{"compound": "TiTaAu", "space_group": "#129", "method": "r2SCAN", "wavelength (dip in reflectance) [nm]": 700, "reflectance (dip in reflectance) [%]": 52}
{"compound": "CaIr", "space_group": "#194", "method": "r2SCAN", "wavelength (dip in reflectance) [nm]": 660, "reflectance (dip in reflectance) [%]": 36}
{"compound": "Y5PTe4", "space_group": "#139", "method": "r2SCAN+rVV10", "wavelength (dip in reflectance) [nm]": 570, "reflectance (dip in reflectance) [%]": 19}
{"compound": "CaAu", "space_group": "#62", "method": "r2SCAN", "wavelength (dip in reflectance) [nm]": 450, "reflectance (dip in reflectance) [%]": 37}
{"compound": "Y3Pd4Zn2", "space_group": "#12", "method": "r2SCAN", "wavelength (dip in reflectance) [nm]": 400, "reflectance (dip in reflectance) [%]": 43}
{"compound": "La2Ni4CuSb3", "space_group": "#115", "method": "r2SCAN", "wavelength (dip in reflectance) [nm]": 400, "reflectance (dip in reflectance) [%]": 35}
{"compound": "CaPd2Ga3", "space_group": "#191", "method": "r2SCAN", "wavelength (dip in reflectance) [nm]": 460, "reflectance (dip in reflectance) [%]": 39}
{"compound": "NbBeBi", "space_group": "#63", "method": "r2SCAN+rVV10", "wavelength (dip in reflectance) [nm]": 720, "reflectance (dip in reflectance) [%]": 47}
{"compound": "Ba2Pt2Zn", "space_group": "Fdd2", "method": "r2SCAN", "wavelength (dip in reflectance) [nm]": 490, "reflectance (dip in reflectance) [%]": 36}
{"compound": "Sr2Au4Ge3Sb", "space_group": "#115", "method": "r2SCAN", "wavelength (dip in reflectance) [nm]": 580, "reflectance (dip in reflectance) [%]": 42}
{"compound": "NiIrSe4", "space_group": "P2/m", "method": "r2SCAN+rVV10", "wavelength (dip in reflectance) [nm]": 410, "reflectance (dip in reflectance) [%]": 38}
{"compound": "MgAgZn3", "space_group": "#11", "method": "r2SCAN", "wavelength (dip in reflectance) [nm]": 600, "reflectance (dip in reflectance) [%]": 71}
{"compound": "Mg2NiRhGe2", "space_group": "#72", "method": "r2SCAN", "wavelength (dip in reflectance) [nm]": 420, "reflectance (dip in reflectance) [%]": 35}
{"compound": "LaGaAl", "space_group": "#187", "method": "r2SCAN", "wavelength (dip in reflectance) [nm]": 580, "reflectance (dip in reflectance) [%]": 44}
{"compound": "SmPdHg", "space_group": "#189", "method": "r2SCAN", "wavelength (dip in reflectance) [nm]": 460, "reflectance (dip in reflectance) [%]": 44}
{"compound": "Ti6RhTe2", "space_group": "#189", "method": "r2SCAN", "wavelength (dip in reflectance) [nm]": 510, "reflectance (dip in reflectance) [%]": 51}
{"compound": "Cu2HgSnS4", "space_group": "#121", "method": "r2SCAN", "wavelength (dip in reflectance) [nm]": 410, "reflectance (dip in reflectance) [%]": 23}
{"compound": "La9Ru4In5", "space_group": "#139", "method": "r2SCAN", "wavelength (dip in reflectance) [nm]": 630, "reflectance (dip in reflectance) [%]": 48}
{"compound": "Zr6AlSn2", "space_group": "#189", "method": "r2SCAN", "wavelength (dip in reflectance) [nm]": 550, "reflectance (dip in reflectance) [%]": 41}
{"compound": "Sc2RuZn3", "space_group": "#194", "method": "r2SCAN", "wavelength (dip in reflectance) [nm]": 740, "reflectance (dip in reflectance) [%]": 54}
{"compound": "Mg7Zr", "space_group": "#187", "method": "r2SCAN", "wavelength (dip in reflectance) [nm]": 510, "reflectance (dip in reflectance) [%]": 63}
{"compound": "YSc3C2Te2", "space_group": "P3m1", "method": "r2SCAN", "wavelength (dip in reflectance) [nm]": 460, "reflectance (dip in reflectance) [%]": 30}
{"compound": "Hf2TaBi", "space_group": "#123", "method": "r2SCAN", "wavelength (dip in reflectance) [nm]": 500, "reflectance (dip in reflectance) [%]": 47}
{"compound": "TiNiP", "space_group": "#62", "method": "r2SCAN", "wavelength (dip in reflectance) [nm]": 460, "reflectance (dip in reflectance) [%]": 45}
{"compound": "Ca3AuSn3Ge2", "space_group": "#189", "method": "r2SCAN", "wavelength (dip in reflectance) [nm]": 700, "reflectance (dip in reflectance) [%]": 54}
{"compound": "CaYS2", "space_group": "#123", "method": "r2SCAN", "wavelength (dip in reflectance) [nm]": 480, "reflectance (dip in reflectance) [%]": 2}
{"compound": "YAu3Ga3", "space_group": "#11", "method": "r2SCAN", "wavelength (dip in reflectance) [nm]": 480, "reflectance (dip in reflectance) [%]": 56}
{"compound": "MgRh2P2", "space_group": "I4/mmm", "method": "r2SCAN", "wavelength (dip in reflectance) [nm]": 650, "reflectance (dip in reflectance) [%]": 46}
{"compound": "Sc2HfRh3Si3", "space_group": "#38", "method": "r2SCAN", "wavelength (dip in reflectance) [nm]": 490, "reflectance (dip in reflectance) [%]": 45}
{"compound": "BaPd6Si4", "space_group": "P-6m2", "method": "r2SCAN", "wavelength (dip in reflectance) [nm]": 510, "reflectance (dip in reflectance) [%]": 42}
{"compound": "Hf2MoZn2", "space_group": "#65", "method": "r2SCAN", "wavelength (dip in reflectance) [nm]": 620, "reflectance (dip in reflectance) [%]": 41}
{"compound": "Y3Cu4Ge2Si2", "space_group": "#71", "method": "r2SCAN", "wavelength (dip in reflectance) [nm]": 560, "reflectance (dip in reflectance) [%]": 46}